Computed values

[transition-state theory on HSE06-D3(BJ)//r2SCAN+rVV10] Cu2O(100) with 5.6×10¹⁴ cm⁻² bridging OH (copper native oxide model), reaction [C2H3O2]* + MoCl5 → Cl* + [C2H3O2]MoCl4* at a full inhibitor layer of acetic acid (bound by AcOH + OH* → C2H3O2* + H2O; 5.6 per nm²), 1.43 nm² supercell, gas pressure 10 Pa (remark: not checked against measurements; from a constrained structure, not a true saddle; its electronic state is in doubt; the top may be a constrained point on the way into the layer; with estimated vibrations): Arrhenius activation energy of the reaction from the adsorbed state (400 °C) = 0.88 eV, log10 of the rate constant of the reaction from the adsorbed state in s⁻¹ (400 °C) = 5.9, log10 of the reverse rate constant in s⁻¹ (400 °C) = 4.0, log10 of the forward rate per site in s⁻¹, ignoring the reverse reaction (400 °C) = -1.1